Computed values

Ir$_{2}$PtNi in P4/mmm by MS-PBEl (remark: doubtful: it includes the strain energy of another functional's geometry) → energy relative to the I$\bar{4}$m2 phase 64.02 meV/atom
FeCo$_{2}$Rh in I4/mmm by RPA@PBEsol (remark: doubtful: it includes the strain energy of another functional's geometry) → energy relative to the I$\bar{4}$m2 phase -12.14 meV/atom